DFT results

Task: estimate the rev-vdW-DF2 result for GaMe adsorbed on bare Cu(111) (molecularly adsorbed at 1.14 per nm²).
Answer: shortest Ga-Cu bond length between adsorbate and surface 2.43 Å